First-principles data

Compound	Case	Method	Remark	Result
CH<sub>2</sub>C(ads) → CH<sub>2</sub>(ads) + C(ads) on Si-terminated Mo<sub>3</sub>Si(110)	-	harmonic transition-state theory on optB88-vdW//rev-vdW-DF2	the same calculation in rev-vdW-DF2 missed its lab check on barriers	log10 of the forward rate constant in s⁻¹ at 200 °C -5.4; log10 of the forward rate constant in s⁻¹ at 300 °C -2.2; log10 of the forward rate constant in s⁻¹ at 400 °C 0.1; log10 of the reverse rate coefficient in s⁻¹ per surface site at 300 °C, for unit coverages of the reacting species 7.3
gas-phase reaction SiCl3(OSiH3) → SiCl2(OSiH3) + Cl	-	ωB97M(2)//PBE0-D3(BJ)	-	bond dissociation enthalpy (BDE) at 298 K 471.5 kJ mol⁻¹
Al(CH3)Cl adsorbed on Ru(0001)	-	rev-vdW-DF2	some starts fell apart, so it may be short-lived	net QTAIM charge on the adsorbate 0.59 e; adsorbate-induced work function change, one adsorbate per 1.02 nm² -0.15 eV; highest unscaled harmonic adsorbate frequency ω<sub>max</sub> 3026 cm⁻¹
electron-impact fragmentation of AsOBr2 gas into the cation AsBr2⁺ and the atomic anion O⁻	-	B2GP-PLYP-D3(BJ)//ωB97X-D3(BJ)	not checked against measurements	thermodynamic threshold energy at 0 K 10.19 eV
carbon substituting for silicon with added hydrogen close to the interface of SiO<sub>2</sub> with the (0001) and (000-1) faces of 4H-SiC	depth 0.8 Å in the 4H-SiC, SiO<sub>2</sub> on Si-face (0001), interface 1	r2SCAN	one site in one model; shallow levels aren't counted; the passivant doesn't stay bonded at the defect	stable charge state q at E<sub>F</sub> = E<sub>V</sub> (4H-SiC) 1 e; lowest-formation-energy charge state at the 4H-SiC conduction band minimum -1 e
dissociation step Zn(C5H7O2)* → Zn* + C5H7O2* (C5H7O2 = acetylacetonate) on Cu(111)	acac: acetylacetonate	RPBE//rev-vdW-DF2	this method puts whole depositions too far uphill	reaction energy with each species adsorbed separately 1.35 eV
Si–N bond cleavage by HF together with H<sub>3</sub>O⁺ in the silicon nitride cluster model Si(NH<sub>2</sub>)<sub>3</sub>-NHSi(NH<sub>2</sub>)<sub>3</sub> in aqueous solution	3 extra explicit H2O, [preassociated etchant] = 1 M, associative mechanism	PBE0-D3(BJ)/SMD//B3LYP-D4	this method missed its lab check; in ωB97M-V/SMD it lies below a neighboring minimum, so is no barrier from that side	Gibbs energy of the sixth transition state relative to the separated reactants (H transfer, 25 °C) -133.1 kJ/mol
gas-phase dissociative electron attachment e⁻ + SiBr(OMe)2 → Si(OMe)2 + Br⁻	-	CCSD(T)//ωB97X-D3(BJ)	not checked against measurements	thermodynamic threshold energy at 0 K -1.29 eV
gas-phase dissociative ionization e⁻ + pyrrolidine → NC4H8 + H⁺ + 2 e⁻	-	PBE0-D3(BJ)//ωB97X-D3(BJ)	-	thermodynamic threshold energy at 0 K 17.30 eV
formation of [Cu(C<sub>7</sub>H<sub>6</sub>N<sub>2</sub>)(OH)] and 3 H<sub>2</sub>O from [Cu(H<sub>2</sub>O)<sub>4</sub>]⁺ and C<sub>7</sub>H<sub>5</sub>N<sub>2</sub>⁻ in aqueous solution	ligand, in any protonation state: benzimidazole	LC-ωPBE-D3(BJ)/SMD//B3LYP-D4 with no outer waters	the same calculation in ωB97M-V/SMD missed its lab check; the method's mean absolute error on like measurements is 8.8 log units	log10 K<sub>assoc</sub> at T = 25 °C 20.4
wurtzite-structure GaN containing 8.33 at.% magnesium and 8.33 at.% zirconium relative to total cations	zero stress, one Ga<sub>40</sub>Mg<sub>4</sub>Zr<sub>4</sub>N<sub>48</sub> special quasirandom structure (SQS)	r²SCAN+rVV10	-	mean Ga charge state from Bader partitioning, positive for electron loss 1.65 e; mean Mg charge state from Bader partitioning, positive for electron loss 1.70 e; mean Zr charge state from Bader partitioning, positive for electron loss 2.30 e; mean N charge state from Bader partitioning, positive for electron loss -1.71 e
surface-fluorinated (-111)-oriented monoclinic HfO<sub>2</sub> (fluorine areal density 18.3 nm⁻²)	surface Hf atom (bonded to 4 F and 4 O; 2.2 Å below the adsorbate-free surface's top heavy atom) beside reacted AlMe3 (split into CH3Al (on F) and C2H6 (with no bond to the surface)), coverage = 0.76/nm2	r²SCAN ΔSCF on r²SCAN+rVV10 geometries	its lab check passed, but had no case like this; the surface is metastable, as it has a lower form; its calibration, in a metal, may not carry over; other products may be lower; less sure, as electrons probably drifted into a level that the hole pulls down; less sure for a transition metal in a compound	binding energy E<sub>b</sub> of the hafnium 4f7/2 level with respect to the vacuum level of the surface without adsorbates (calibrated to one measured line) 24.87 eV
4H-SiC	substitutional Te on the C site, 4H, C k site, neutral defect, directionally averaged	HSE06 (partly with r²SCAN force constants) + T-matrix and Boltzmann transport	the same calculation in r2SCAN missed its lab check; from a small supercell, whose images affect the defect strongly	κ<sub>ph</sub> (T = 300 K, n<sub>def</sub> = 1 × 10¹⁷ cm⁻³) 463 W m⁻¹ K⁻¹; k<sub>L</sub> (300 K, defect conc. 1e18 cm⁻³) 421 W m⁻¹ K⁻¹; lattice thermal conductivity at 300 K for a defect concentration of 1 × 10¹⁹ cm⁻³ 309 W m⁻¹ K⁻¹; κ<sub>L</sub> at 300 K with 1 × 10²⁰ defects/cm³ 140 W m⁻¹ K⁻¹
HCl-adsorbed a-Al<sub>2</sub>O<sub>3</sub> (14.4 HCl/nm², initially bare surface)	surface unit cell of 1.11 nm²	r²SCAN+rVV10	a rebuilt layer, which a real surface needn't reach; from a provisional projection; one patch of a glass that a learned potential made	mean H-O ICOHP for added H bonded to 1 O -8.76 eV; ICOBI-derived mean bond order of H–O bonds formed by added H having 1 O in the first coordination shell 0.72
HfCl<sub>4</sub> adsorbed at the hydroxylated (111) facet of bixbyite-structured In<sub>2</sub>O<sub>3</sub> bearing 3.4 bridging OH groups per nm²	molecularly adsorbed at 0.56 per nm²	r²SCAN+rVV10	at best metastable, as a reacted form is lower in r2SCAN+rVV10; a bond of the surface opens	shortest bond from adsorbate Cl to surface In 2.68 angstrom; shortest bond from adsorbate Hf to surface O 2.02 angstrom; shortest H···Cl hydrogen-bond distance (surface O-H donor) 2.47 angstrom; largest change in Hf–Cl bond distance upon adsorption 0.254 angstrom
organosilicate glass (SiCOH) with one methyl group to three Si (modelled as Si30C10O55H30)	reaction Si-CH3 + H2O → Si-OH + CH4 of one molecule with one Si-CH3 bond, at one 1.83 Å bond picked for a low product, with the attacked Si bonded to 3 O and 1 C, and the leaving C to 3 H and 1 Si at angles of 109°, 112° and 113° to the bond	PBE0-D3(BJ) on r²SCAN+rVV10 geometries	the glass is a bond-switching model	calculated band gap at Γ of the host cell before the molecule is added 7.95 eV; calculated Γ-point band gap of the supercell in the pre-reaction complex 7.60 eV; calculated E<sub>g</sub>(Γ) at the transition state 7.22 eV; calculated E<sub>g</sub> (supercell, Γ, product state) 8.05 eV